DFT results

DFT-r2SCAN predicts that trigonal NiRu4Cu3H2 in P3m1, No. 156 has an atomic volume of 10.7 Å3/atom.